Calculated properties

With PBEsol, we obtain for a Hg-for-Al substitution in AlZn7 (Fm-3m) (1-in-4 replacement) a mean density of states in a window of roughly ±0.4 eV centred on EF of 0.319 states/eV per atom.
Calculations on germanium disulfide (GeS2) (I-42d) with HSE06 yield a computed widest band gap in the vicinity of the Fermi level of 3.700 eV and a computed energy of the lowest unoccupied state relative to the highest occupied state of 3.700 eV. As measured, GeS2 (phase not stated) has a band gap of 3.4 eV.
With PET-OMat-S (machine-learned potential), we obtain for a neutral Al vacancy in LaCuAlSi2 (I-4m2) (25-atom cell, from the pure elements) a defect formation energy of 0.3 eV.
With PET-OMat-S (machine-learned potential), we obtain for Zn substituting for Al (13-fold site) in Mn3Al9Si (P63/mmc) (1 in 18) a substitution energy E_sub of 0.4 eV.
Calculations on BiAgF4 (P4/mmm) with PBEsol yield a lowest zone-centre optic mode frequency (negative when imaginary) of 63.99 cm-1, an average electronic part of the relative permittivity of 3.434 and a polarization-averaged long-wavelength refractive index of 1.853.
With DD-PBE0, we obtain for a neutral O vacancy (next to 3 Al and 1 Zn) in Zn2InAl3O8 (R-3m) (28-atom cell) a computed widest band gap in the vicinity of the Fermi level of 3.261 eV and a computed energy of the lowest unoccupied state relative to the highest occupied state of 3.261 eV.
Calculations on Ga substituting for Co (next to 9 Co and 3 Pd) in MnFe2Co4Pd2 (P3m1) (25% Ga) with mBEEF yield a mean density of states in a window of roughly ±0.4 eV centred on EF of 0.665 states/eV per atom, a DOS spin polarization near EF of -44.83 %, a total spin moment per cell of 15 μ_B and a maximum local spin moment of 3.354 μ_B.
Calculations on Mg8S6TeSe (I-42m) with HSE06 yield a mass per unit volume of 2.539 g/cm3, a mean distance to the closest neighbouring atom of 2.485 Å, a unit-cell parameter a of 5.806 Å, a c lattice constant of 23.02 Å, a mean bond length at the Se site for 4-fold coordination of 2.561 Å and a mean bond length at the Te site for 4-fold coordination of 2.716 Å.
Calculations on a Te-for-As substitution in K3BAs2 (C2/c) (1-in-8 replacement) with vdW-DF2 yield a total spin moment per cell of 1 μ_B and a maximum local spin moment of 0.215 μ_B.
With PBEsol, we obtain for V2GaC (R3m) a ΔEf of -0.6 eV per atom.
Calculations on the (110) surface of LiMgPtSb (F-43m) (9.1 Å film) with HSE06 (remark: doubtful: it includes the strain energy of another functional's geometry) yield a surface energy per unit area of 0.5 J/m^2.
With HSE06, we obtain for the (11-20) facet of HgCd2SSe2 (P3m1) (4.3-Å-thick slab) a surface energy per unit area of 0.2 J/m^2.
With PBEsol+D3(BJ), we obtain for the (100) surface of Pb2AuI7 (P-1) (17.3 Å film) an ionization energy of 5.6 eV.
Calculations on the (100) facet of Co3Fe5 (I4/mmm) (4.0-Å-thick slab) with MEAM (force field) yield a surface energy per unit area of 2.3 J/m^2.
With evGW@r2SCAN, we obtain for a Ge-for-Bi substitution (8-fold site) in Bi3O4Br (P4/mmm) (1-in-12 replacement) a computed energy of the lowest unoccupied state relative to the highest occupied state of 1.241 eV.
With PBEsol, we obtain for a Mg-for-Zn substitution in ZnAg3Sr2 (Fmmm) (1-in-6 replacement) a substitution energy E_sub of 0.2 eV.
With HISS, we obtain for a neutral Y vacancy defect (next to 3 Sb and 3 Te) in SnY8Sb3Te4 (R-3m) (supercell of 32 atoms) a mean density of states in a window of roughly ±0.4 eV centred on EF of 0.204 states/eV per atom.
Calculations on AlVTa2Nb2 (C2/m) with PET-MAD-S 1.6 (machine-learned potential) yield an isotropic aggregate VS of 2.722 km/s and a θD from elastic constants of 349.4 K.
Calculations on a Mg-for-Cr substitution in CrIn2ScO6 (R3) (1-in-4 replacement) with r2SCAN yield a total spin moment per cell of 8 μ_B and a maximum local spin moment of 2.344 μ_B.
With r2SCAN+rVV10, we obtain for Ni3HfGe2 (P6_3/mmc) a mean density of states in a window of roughly ±0.4 eV centred on EF of 0.545 states/eV per atom.
With HSE12s, we obtain for the (001) facet of TiNa2O3 (C2/c) (10.0-Å-thick slab) a computed Eg^dir of 4.956 eV.
Calculations on the (100) surface of Mg2Cd3Te5 (Imm2) (4.6 Å film) with r2SCAN yield an ionization energy of 5.9 eV.
Calculations on BiCs2F6 (Fm-3m) with r2SCAN yield a V/N of 22 Å^3/atom.
With HLE16, we obtain for the (11-20) facet of Pb4GeTe5 (R-3m) (8.9-Å-thick slab) an electron affinity χ of 4.3 eV.